Na3In2Sb3 (Cmcm) by r2SCAN+rVV10 -> formation energy -0.39 eV/atom
AgCdInS3 (Cc) by HSE06+D3 -> formation energy -0.59 eV/atom
Al16C8TeS7 (I-4) by r2SCANh -> formation energy -0.66 eV/atom
Au by DFT (PBEsol) -> formation energy 0.00 eV/atom
AgMgGaTe3 (Cm) by HSE06 hybrid DFT -> formation energy -0.59 eV/atom
CaPbTi2O6 (Amm2) by r2SCAN+U -> formation energy -2.99 eV/atom
rock-salt LaBi by DFT (PBEsol) -> formation energy -1.06 eV/atom; vs experiment: formation enthalpy -53 kcal/mol (NaCl type)
Pd6Zn3In (P21/m) by r2SCAN meta-GGA -> formation energy -0.55 eV/atom